SiO₂(101) (α-cristobalite, single SiOH: 4.9 nm⁻²), O atom (in C4H12NO3Si; bonded to C and O) of the adsorbed product of the step O-SiMe2(NMe2)* + O3 → O-SiMe2(NMeCH2-OOOH)* (earlier: SiMe2(NMe2)2 binds at O-H and loses NMe2 as HNMe2), adsorbate coverage of 0.61 per nm² | r2SCAN ΔSCF on r2SCAN+rVV10 geometries (remark: not checked against measurements; the product may have lower forms) | O 1s initial-state shift vs O bound to O in gaseous O₃: -0.60 eV
amorphous Si3N4 with 4.3 F and 4.3 NH per nm², reaction F* + Hf(NMe2)4 → NMe2* + HfF(NMe2)3 (Hf(NMe2)4 = tetrakis(dimethylamido)hafnium), 1.16 nm² cell, gas at 10 Pa | transition-state theory on ωB97M-V//r2SCAN+rVV10 (remark: r2SCAN+rVV10 missed its lab check on sticking probabilities; its edge-sharing tetrahedra may be unusually reactive; one patch of a glass that a learned potential made; the slab has a lower form; with estimated vibrations) | log k (base 10, k in s⁻¹) for the surface reaction from the adsorbed state at 250 °C: 3.9
clean copper (111) surface, inhibitor layer of 1,2,4-triazole (bound by triazole → C2H2N3* + ½ H2), slab cell with a surface area of 1.48 nm² | RPBE//r2SCAN+rVV10 (remark: r2SCAN+rVV10 missed its lab check on layers' densities and losses) | saturation coverage, until sites run out or further molecules gain over 0.5 eV less than the first: 4.7 molecules per nm²
a single Cu adatom on bare AlN(10-10) | r2SCAN+rVV10 (remark: this method missed its lab check on metal adatoms) | adatom binding energy relative to the free atom (negative = bound): -2.494 eV
the gas-phase reaction SO2Cl2 → SO2Cl + Cl | ωB97M-V//PBE0-D3(BJ) (remark: not checked against measurements) | DH_298 (bond dissociation enthalpy): 253.0 kJ/mol | Gibbs free energy of reaction at 298 K and 1 bar: 208 kJ/mol | Gibbs free energy of reaction at 500 K and 1 bar: 177 kJ/mol | Gibbs free energy of reaction at 700 K and 1 bar: 147 kJ/mol
two-HF pathway for Si–O cleavage in the SiF₃-OSiH₃ model of SiO₂ in aqueous solution, 3 extra explicit H2O, [preassociated etchant] = 1 M, associative mechanism | r2SCAN-D4/SMD//B3LYP-D4 (remark: this method missed its lab check; the change with temperature is unreliable) | log10 of the reaction rate per bond in 1/s from the Eyring equation at 80 °C with the preassociated etchant complex at 1 M: 8.1
single Co atom on free-standing graphene with a four-atom hole made by removing one C and the three atoms bonded to it, whose 6 rim atoms each carry one H, at the site where it adsorbs | r2SCAN+rVV10 | atoms-in-molecules (AIM) charge on Co: 0.67 e | Hirshfeld magnetic moment of Co: 1.76 μB | total magnetic moment: 1 μB | shortest Co–C interatomic distance: 2.00 angstrom
tetragonal HfO₂ (P42/nmc), on a (111) polar-phase template at -1% epitaxial strain, each phase in its own minimum-energy orientation | r2SCAN (remark: not checked against measurements; the tetragonal cell has distorted in this method) | shortest lattice parameter of the pseudocubic cell: 5.110 angstrom | intermediate-length cell edge in the pseudocubic setting: 5.115 angstrom | longest pseudocubic lattice constant: 5.134 angstrom
the gas-phase dissociative electron attachment e⁻ + SiHFClBr → SiHFBr + Cl⁻ | ωB97M-V//ωB97X-D3(BJ) (remark: not checked against measurements) | thermochemical threshold at 0 K: 1.29 eV
a-InGaZnO (In:Ga:Zn = 4:2:3), Zn atom (bonded to 4 O at 1.92 to 2.18 Å), non-defective cell, melt-quench realization 1 | LAK on r2SCAN geometries (remark: such values missed their lab check; a learned potential made the glass) | C_Q(⁶⁷Zn): -24.9 MHz
a-InGaZnO (In:Ga:Zn = 1:3:6) with one O atom replaced by Cl, O site, first-shell Zn at 1.93, 1.98, 2.00 and 2.11 Å in the undefected cell | HSE06 (relaxed in HSE06) (remark: a learned potential made the glass; not checked against measurements; one site in one model) | E_CBM - E(+/−): -0.94 eV
a single Mo adatom at a close-packed step, with Co in every second site of its edge, of Mo(110) | transition-state theory on r2SCAN+rVV10 with PBEsol's prefactor (remark: this method missed its lab check on barriers; the added element's arrangement is assumed) | per-path rate constant for adatom hopping on the terrace at 25 °C: 6.1 s⁻¹ | per-path rate constant for adatom hopping on the terrace at 100 °C: 1300 s⁻¹ | per-path rate constant for adatom hopping on the terrace at 250 °C: 560000 s⁻¹ | per-path rate constant for adatom hopping on the terrace at 400 °C: 1.6e+07 s⁻¹
InGaZnO₄ in a low-density amorphous state at 4.75 g/cm³, Zn atom (bonded to 4 O at 1.91 to 2.23 Å), non-defective cell, melt-quench realization 4 | LAK on r2SCAN geometries (remark: such values missed their lab check; a learned potential made the glass) | C_Q(⁶⁷Zn): 38.7 MHz
the gas-phase ion-pair formation e⁻ + GeMe3(NHtBu) → GeMe3⁻ + NHtBu⁺ (rearranged) + e⁻ | PBE0-D3(BJ)//ωB97X-D3(BJ) (remark: not checked against measurements) | thermochemical threshold at 0 K: 7.21 eV
gaseous In(SH)2⁺, singlet, cation of: bis(sulfanyl)indium | ωB97X-D3(BJ) | Hirshfeld atomic charge of In: 0.84 e | q_Hirshfeld per SH ligand: 0.08 e
clean cobalt (0001) surface, HfCl4 adsorbed on a full inhibitor layer of butanal (bound by butanal → C4H7O* + ½ H2; 6.1 per nm²), less one molecule per cell,, 10 Pa gas pressure, 1.47 nm² cell | transition-state theory on r2SCAN+rVV10 (remark: not checked against measurements; the reference layer relaxed to a lower form; with estimated vibrations) | log10 θ_eq of the intact molecule at 250 °C, neglecting reactions: -10.0